First-principles data

Q: What does DFT-r2SCAN give for a neutral Ge-site vacancy (V_Ge) (site 4 of 6) in ordered Sn0.25Ge0.75 (R3m) (32-atom cell)?
A: The near-Fermi-level density of states (DOS, window half-width ≈ 0.4 eV) is 0.168 states/eV per atom.

Task: estimate the DFT-HSE06 result for Y2PTe (R-3m).
Answer: near-Fermi-level density of states (DOS, window half-width ≈ 0.4 eV) 0.314 states/eV per atom

Q: What does HSE03 give for L12 trinickel silicide?
A: The near-Fermi-level density of states (DOS, window half-width ≈ 0.4 eV) is 0.453 states/eV per atom.

Q: What does HISS give for Ag substituting for Mg (site 5 of 7) in Mg14ZrAl (Amm2) (1 in 28)?
A: The near-Fermi-level density of states (DOS, window half-width ≈ 0.4 eV) is 0.363 states/eV per atom.

Task: estimate the r²SCAN+SOC result for BiTi2 (I4/mmm).
Answer: near-Fermi-level density of states (DOS, window half-width ≈ 0.4 eV) 1.111 states/eV per atom

Q: What does vdW-DF2 give for S on the Se site (S_Se) in Zn4Zr3Se (I4/mcm) (1 in 4)?
A: The near-Fermi-level density of states (DOS, window half-width ≈ 0.4 eV) is 0.506 states/eV per atom.

Task: estimate the r²SCAN+SOC result for Hf on the W site (Hf_W) (site 2 of 3) in W7Ti (P-4m2) (1 in 28).
Answer: near-Fermi-level density of states (DOS, window half-width ≈ 0.4 eV) 0.643 states/eV per atom

Q: What does DFT-PBEsol give for D019 Ir3W (P63/mmc)?
A: The near-Fermi-level density of states (DOS, window half-width ≈ 0.4 eV) is 0.563 states/eV per atom.

Q: What does AM05 give for Sc3AsS (P21/m)?
A: The near-Fermi-level density of states (DOS, window half-width ≈ 0.4 eV) is 0.714 states/eV per atom.

Q: What does HISS give for a neutral N-site vacancy (V_N) (site 1 of 5) in WTa5CN5 (Pm) (24-atom cell)?
A: The near-Fermi-level density of states (DOS, window half-width ≈ 0.4 eV) is 0.166 states/eV per atom.

Task: estimate the MS-B86bl result for Pd on the Cu site (Pd_Cu) in Cu4HfMg (F-43m) (1 in 16).
Answer: near-Fermi-level density of states (DOS, window half-width ≈ 0.4 eV) 0.454 states/eV per atom

Task: estimate the mBEEF result for Cd on the Ga site (Cd_Ga) in GaAu2Sr5 (Fmmm) (1 in 4).
Answer: near-Fermi-level density of states (DOS, window half-width ≈ 0.4 eV) 0.743 states/eV per atom